| Formula | Space group | Case | Theory | Calculated band gap [eV] | measured |
|---|---|---|---|---|---|
| monoclinic Hf₅CN₄ | No. 12 | - | DFT-LDA | 0.00 | - |
| NaAcTe₂ | - | (112̄0)-oriented slab, ~9 Å thick ({110} of the parent cubic lattice) | HSEsol | 2.29 | - |
| trigonal Zr₂Ni₄GaSb | No. 164 | - | GGA-PBEsol | 0.00 | - |
| monoclinic HfZrS₂Se₂ | No. 12 | two-dimensional (2D) nanosheet, 1 layer thick | HSE06+D3(BJ) | 1.51 | - |
| cubic RhNiAl₂ (110) | No. 225 | 4.1 Å thick film | HSE06 hybrid DFT | 0.00 | - |
| Fe₂Co₃ | - | (0001)-oriented slab, ~10 Å slab cut parallel to {111} of the cubic parent structure, with Ni occupying the outermost Fe sites | r2SCAN meta-GGA | 0.00 | - |
| BaSrIn | - | (110) film, about 14 Å thick, with La for the outermost Ba | HSE06 hybrid DFT | 0.00 | - |
| MgPdF₄ | - | (010)-oriented slab, ~13 Å thick ({110} of the parent tetragonal lattice), outermost F replaced by Cl | SG4 | 0.00 | - |
| Y2Ni2Cu3 | C2/m | (100) surface, 4.4 Å film | HSE06 hybrid DFT | 0.00 | - |
| tetragonal ZrCr₂Al₄ (101) | No. 139 | 3.9 Å thick film | HSE06 hybrid DFT | 0.00 | - |
| tetragonal V₆Ga₂C (101) | No. 139 | 17.6 Å thick film | HSE06 hybrid DFT | 0.00 | - |
| SrInAlTe₄ | - | (100)-oriented slab, ~12 Å thick, indexed on the ordered crystal's axes, outermost Te replaced by S | HISS | 2.22 | - |
| monoclinic ScHf₂Zr₃N₆ (010) | No. 12 | 14.4 Å thick film | HISS | 0.00 | - |
| monoclinic VOBr₂I | No. 12 | - | HSE06+D3(BJ) | 1.10 | - |
| tetragonal Pt₂AgGa₂ | No. 127 | - | HISS | 0.00 | - |
| tetragonal RuO₂ (100) | No. 136 | 4.5 Å thick film | GGA-PBEsol | 0.00 | bulk RuO2 (rutile, P42/mnm): band gap 0 eV (metallic, no gap) |